## monoclinic MgAgGaTe₃ (Cm)
LDA results
average volume per atom: 30.7 A^3/atom

## RbI (F-43m)
HSE06 results
theoretical minimum vertical band gap: 4.859 eV
experiment: RbI (rocksalt, Fm-3m): band gap 6.1 eV